Compound, Space group, Case, Theory, Remark, Result
Sn-doped polar orthorhombic (Pca2_1) Hf0.5Zr0.5O2 with Sn on 6.25% of the cation sites and uncompensated vacancies on 3.12% of the O sites, -, "stress-free, one Hf15Zr15Sn2O62 SQS, monodomain, 1 = long axis, 3 = polarization direction with fluorite as the nonpolar reference", LDA, not checked against measurements, elastic constant C44 83 GPa; elastic constant C55 89 GPa; elastic constant C66 113 GPa
"thiophene adsorbed on bare NiSi(010), in the setting Pnma, whose b is the shortest axis", -, "undissociated, 0.89 molecules/nm²", r2SCAN+rVV10, "the thin slab distorts; the surface is metastable, as it has a lower form", net Bader charge on the adsorbate -1.41 e; work function change on adsorption -0.79 eV
amorphous In-Ga-Zn oxide (In:Ga:Zn = 2:2:1), -, "O atom (bonded to 3 Ga; 3.52 Å from the defect) at interstitial H (charge -1; as a hydroxyl; nearest metals Ga at 2.3 Å, In at 2.5 Å, In at 2.7 Å, In at 2.9 Å and Zn at 3.2 Å)", HSE06 on r2SCAN geometries, "such values missed their lab check; a learned potential made the glass; metals trap two of the electrons, and in HSE06 such forms are almost never as stable as charge +1", quadrupole coupling C_Q of ¹⁷O 5.93 MHz
(101)-oriented α-cristobalite SiO2 with a single-silanol surface concentration of 4.9 × 10¹⁴ cm⁻², -, "C atom (in C9H21HfO3; bonded to 3 H and C; one of 6 alike) of the adsorbed product of the step O-H* + Hf(OiPr)4 → O-Hf(OiPr)3* + iPrOH, adsorbed at an areal density of 0.61/nm²", r2SCAN on r2SCAN+rVV10 geometries, the product may have lower forms, "Bader charge of C (ground state) 0.05 e; Bader charge of C (with the core hole, counting its charge) -1.06 e; adsorbate's gain of Bader electrons with the core hole (which overstates the charge transfer) 0.07; range of the initial-state C 1s shifts over the like atoms (highest less lowest) 0.34 eV"
subsurface interstitial F under the Si-terminated C54-TiSi2(111) surface, -, "axes a < b < c, 1.5 F atoms/nm², most stable site up to 2.15 Å deep", r2SCAN+rVV10 on rescaled rev-vdW-DF2 geometries, the same calculation in rev-vdW-DF2 missed its lab check on pure metals; the clean surface is partly reconstructed, "absorption energy (F taken from gaseous HF minus ½ H2, negative if exothermic) 1.86 eV; energy relative to F on the surface 3.10 eV"
the gas-phase reaction MoO2Br2 + SiH3OH → MoO(OSiH3)(OH)Br2, -, "second reactant: a molecular model of a lone silanol, in its smallest model; surface modeled: silica", ωB97X-D3(BJ), -, "H-O distance (broken bond, in the product) 4.13 Å; H-O Mayer bond order (broken bond, in the product) 0.00; Mo-O distance (new bond in the product) 1.84 Å; Mo-O Mayer bond order (new bond in the product) 1.03; H-O distance (new bond in the product) 0.97 Å; H-O Mayer bond order (new bond in the product) 0.93"
gaseous [LuCl3]2, -, -, PBE0-D3(BJ), -, shortest Lu-Cl distance (centre to ligand) 2.378 Å; longest Lu-Cl distance (centre to ligand) 2.577 Å; intrinsic atomic orbital charge on the central Lu 1.07 e; Bader charge on the central Lu 2.10 e; distance between the two central atoms 3.766 Å
"Y/Nb co-substituted Pca2₁ ZrO2 (Y on 6.25% of cation sites, Nb on 6.25% of cation sites)", -, "(001) thin film under 0% biaxial strain, one quasirandom Zr28Y2Nb2O64 supercell", r²SCAN, not checked against measurements, mean static permittivity (at fixed strain) 27.0; static permittivity normal to the film (at fixed strain) 29.2; mean optical permittivity 5.07; static permittivity along the long axis a (at fixed strain) 22.5; static permittivity along b (at fixed strain) 29.4; static permittivity along the polar axis c (at fixed strain) 29.2
"amorphous mixed oxide of indium, gallium and zinc in the atomic proportions 2:1:3", -, O atom (of those within 4 Å) whose 1s level changes most at interstitial H (charge -1), LAK on r2SCAN geometries, such values missed their lab check; a learned potential made the glass; some sites aren't minima in HSE06; some sites include a lasting rearrangement of the glass; most sites probably have a lower form, size of the quadrupole coupling C_Q of ¹⁷O (mean over 8 sites) 3.41 MHz; size of the quadrupole coupling C_Q of ¹⁷O (lowest of 8 sites) 1.74 MHz; size of the quadrupole coupling C_Q of ¹⁷O (highest of 8 sites) 5.12 MHz; scatter (1σ) of the size of the quadrupole coupling C_Q of ¹⁷O (over 8 sites) 1.16 MHz
free-standing wurtzite (P6_3mc) GaN(10-10) slab with 3 cation layers, -, before adsorption, r2SCAN+rVV10, not checked against measurements, "mean cation Bader charge in cation layer 1 (counted from the surface, mean of both faces) 1.58 e; mean cation Bader charge in cation layer 2 (counted from the surface, mean of both faces) 1.60 e"
"amorphous mixed oxide of indium, gallium and zinc in the atomic proportions 1:2:1", -, "O atom (bonded to 1 In, 2 Ga and 1 Zn; 3.78 Å from the defect) at interstitial H (charge -1; as H on metal; nearest metals Ga at 1.7 Å, In at 2.1 Å, In at 2.4 Å, Zn at 2.8 Å and In at 3.0 Å)", r²SCAN, "such values missed their lab check; a learned potential made the glass; usually not the lowest form at this charge; includes a lasting rearrangement of the glass; the sign means little, as η is near 1", quadrupole coupling C_Q of ¹⁷O 3.47 MHz; field-gradient asymmetry η 0.94
"C interstitial at an asymmetric CSL boundary in bcc Mo, Σ = 17, θ = 61.9°, boundary planes (1 -5 5)/(-7 -1 1)", -, "site no. 34 of 64 in order of increasing energy from a machine-learning potential, 0.71 solutes per nm²", PBEsol, not checked against measurements; may depend on the cell's size, segregation energy from its most stable site in bulk Mo (negative if bound) -0.65 eV
Ir(111) slab with a single Ag-for-Ir substitution at 4.4 Å depth, -, -, r2SCAN+rVV10 on rescaled rev-vdW-DF2 geometries, the same calculation in rev-vdW-DF2 missed its lab check on pure metals, "substitution energy (Ag taken from solid Ag, Ir returned to solid Ir) 1.60 eV"
HfO2/SiO2 doped with La on (001)-oriented Si, -, O atom (bonded to 2 Si at 1.65 to 1.66 Å with an angle of 140°; 1.7 Å from the defect's centre; at the Si/SiO2 interface at the channel's lower face) at a Si dangling bond (backed by two Si and one O) (charge 0; spin moment 1 μB; 0.4 Å into the Si from the Si/SiO2 interface at the channel's lower face) in a stack, HSE06, one small model of the interface, intrinsic-atomic-orbital (IAO) charge of O (ground state) -0.88 e
wurtzite aluminum nitride, P63mc, "complex formed by O substituting for N and B substituting for Al (ON–BAl), charge -1, atom: O with 3 Al at 1.81 to 1.83 Å, part of the defect", r2SCAN ΔSCF, such values missed their lab check, core-level O 1s binding-energy shift (relative to O on N's site at charge +1) -2.14 eV; initial-state part of the O 1s shift (relative to O on N's site at charge +1) -2.42 eV; final-state (screening) part of the O 1s shift (relative to O on N's site at charge +1) 0.28 eV
gaseous OCH3, -, name: methoxy radical, ωB97M-V//ωB97X-D3(BJ), -, O 2p share of the orbital emptied by vertical ionization 80 %; H 1s share of the orbital emptied by vertical ionization 15 %; C 2p share of the orbital emptied by vertical ionization 4 %; root-mean-square radius of the orbital emptied by vertical ionization 1.2 Å
clean Ge(001)-2×1, -, "reaction GaCH3(g) → GaCH3* (adsorption of a growth species), 2.56 nm² cell", rev-vdW-DF2//r2SCAN+rVV10, not checked against measurements, adsorption energy (negative if bound) -1.79 eV
an extra Cd atom in hydrogenated amorphous silicon carbonitride (SiCN:H) with 39% H, -, "charge 0, mean over cells", DD-PBE0 on r2SCAN geometries, not checked against measurements; the glass is a bond-switching model, barrier to migrate 10 Å from its lowest site 1.02 eV
amorphous Al2O3 with 7.2 OH per nm², -, "O atom (bonded to C, and to Al of the surface) of intact adsorbed acetone, coverage 0.90 per nm²", r2SCAN+rVV10, "one small patch, and a learned potential made the glass; the surface is metastable, as it has a lower form", bond length O-C 1.24 Å; bond length O-Al (to the surface) 1.95 Å; height above the adsorbate-free surface's top heavy atom -0.1 Å
gas-phase reaction MoOF2 → MoF2 + O, -, -, optB88-vdW//PBE0-D3(BJ), not checked against measurements, reaction enthalpy at 298 K 718.7 kJ/mol
gas-phase protolysis Pt(CH3)3Cp + CH3OH → Pt(CH3O)(CH3)2Cp + CH4, -, -, transition-state theory with Eckart tunneling on PBE0-D3(BJ)//ωB97X-D3(BJ), the same calculation in ωB97M-V missed its lab check on rates, "log10 of the rate constant in cm³ molecule⁻¹ s⁻¹ (100 °C, high-pressure limit) -38.5; log10 of the rate constant in cm³ molecule⁻¹ s⁻¹ (200 °C, high-pressure limit) -33.6; log10 of the rate constant in cm³ molecule⁻¹ s⁻¹ (300 °C, high-pressure limit) -30.3; log10 of the rate constant in cm³ molecule⁻¹ s⁻¹ (400 °C, high-pressure limit) -28.0"
Ti3AlC(001)/m-HfO2(001)/Ti3AlC(001) stack with an interstitial H, -, "1.8 Å from the outermost atomic plane of the electrode at interface 1, 7.5×10¹³ cm⁻²", HSE06, one site in one model; run without spin, number of Bader electrons that the electrode gains from the defect -0.51; Bader charge of the H atom -0.67 e
a-Si3N4 surface at coverages of 4.3 nm⁻² for NH2 and 4.3 nm⁻² for NH, -, "etch step (*N)2SiF2 + HF(g) + HF(g) → (*N)SiF3 + *NH + HF(g) (HF breaking the Si-N back bond, with a second HF as the proton's relay; once the site has reacted with 1 HF), fourfold-coordinated Si, initially 1.59/1.61 Å from its F neighbors and 1.73/1.75 Å from its N neighbors, 1.73 Å bond dissociates, 1.16 nm² simulation cell", r2SCAN+rVV10, "one patch of a glass that a learned potential made; one site of one small amorphous model; the surface is metastable, as it has a lower form", calculated gap of the thin slab with its surface states (before the step) 4.02 eV
"Pca2₁ HfO2 with 6.25% Al on cation sites, compensated by vacancies on 1.56% of O sites", -, "(001) thin film, in-plane biaxial strain -1%, one Hf30Al2O63 quasirandom supercell, homogeneous ferroelectric switching along the polar/spacer layer-exchange path", HSE06 on r2SCAN+rVV10 geometries, -, calculated band gap (at the transition state) 5.6 eV